Computed values

Within a mean-field microkinetic model on r2SCAN+rVV10//rev-vdW-DF2 (worse than guessing on published processes), thermal ALD of Mo on Mo(111) from MoO2Cl2, then H2 (doses: 10 Pa for 2 s then 100 Pa for 10 s, with 5 s purges) (remark: this model missed its lab check; no growth of Mo, with solid MoO2 favoured; that may be false, as this functional puts deposition too far uphill) is found to have a net Mo loading per cycle at T = 300 °C of 0.00 atoms/nm² and a net Mo loading per cycle at T = 400 °C of 0.00 atoms/nm².